compound & symmetry & system & functional & result \\
\hline
WPtAg & P4/nmm & -1.2% biaxial strain in the (001) plane & r²SCAN & density of states within about 0.2 eV of the Fermi energy 0.445 states/eV per atom; total energy per atom referenced to zero strain 5.975 meV per atom; ⟨σ$_{∥}$⟩ (tension positive) -4.911 GPa \\
Sc$_{2}$Co$_{3}$Ga & R$\bar{3}$m & at 10 GPa & rVV10 & density of states within about 0.2 eV of the Fermi energy 1.166 states/eV per atom \\
Mg3PdGa2Al3 & P-62m & - & r2SCAN+SOC & density of states within about 0.2 eV of the Fermi energy 0.337 states/eV per atom \\
GeSi3 & R-3 & +1% uniaxial strain along [0001] & GFN1-xTB (tight binding) & density of states within about 0.2 eV of the Fermi energy 0.138 states/eV per atom; total energy per atom referenced to zero strain 0.728 meV per atom; stress along the uniaxial loading direction (positive for tension) 1.148 GPa \\